## Na2Sn2Br3Cl3 in R3
r²SCAN+rVV10 results
mass per unit volume: 3.42 g/cm³
energy above the lowest-energy combination of other phases: 50 meV per atom
cohesive energy: 3.13 eV/atom

## Hg3UO6 in R-3
r2SCAN results
mass per unit volume: 9.29 g/cm³
energy above the lowest-energy combination of other phases: 52 meV per atom
cohesive energy: 3.88 eV/atom

## ZnTi2N3 in C2/m
r2SCAN results
mass per unit volume: 5.82 g/cm³
energy above the lowest-energy combination of other phases: 98 meV per atom
cohesive energy: 5.47 eV/atom
density of states at the Fermi level: 0.34 per eV per atom

## NaLi11Ag6BiSb5 in P-4m2
r2SCAN results
mass per unit volume: 5.81 g/cm³
energy above the lowest-energy combination of other phases: 17 meV per atom
cohesive energy: 2.59 eV/atom

## Sc8Co7Rh in Pm-3m
LDA results
mass per unit volume: 6.40 g/cm³
energy above the lowest-energy combination of other phases: 5 meV per atom
density of states at the Fermi level: 0.47 per eV per atom

## ZrTiO4 in C2
r2SCAN results
mass per unit volume: 4.34 g/cm³
energy above the lowest-energy combination of other phases: 53 meV per atom
cohesive energy: 7.10 eV/atom
expt.: ZrTiO4 (orthorhombic, Pbcn): density = 5.15 g/cm³ (theoretical density from unit cell)

## Pb2ScSbO6 in R3
r2SCAN results
mass per unit volume: 6.55 g/cm³
energy above the lowest-energy combination of other phases: 43 meV per atom
cohesive energy: 4.93 eV/atom

## HoCoSi in Pnma
PBEsol results
mass per unit volume: 8.88 g/cm³
density of states at the Fermi level: 0.52 per eV per atom